Calculated properties

formula	symmetry	method	result
Ag2BiSbSe4	P2/m	HSE06	ρ 7.334 g/cc; avg. NN distance rNN 2.879 Å; cell length a 7.021 Å; b lattice parameter 4.133 Å; c lattice constant 7.145 Å; β (conventional cell) 109.6 degrees
CsRbCdCa2O4	Cm	r²SCAN	ρ 4.389 g/cc; avg. NN distance rNN 2.401 Å; cell length a 14.66 Å; b lattice parameter 3.659 Å; c lattice constant 7.106 Å; β (conventional cell) 109.5 degrees
Hf2Nb7	C2/m	r²SCAN	ρ 9.855 g/cc; avg. NN distance rNN 2.825 Å; cell length a 13.78 Å; b lattice parameter 4.737 Å; c lattice constant 5.583 Å; β (conventional cell) 111.3 degrees
ZrNbAl4	P6/mmm	r²SCAN	ρ 4.736 g/cc; avg. NN distance rNN 2.696 Å; cell length a 4.434 Å; c lattice constant 6.014 Å; average distance from Nb to its 14 nearest neighbors 2.939 Å; average distance from Zr to its 14 nearest neighbors 3.011 Å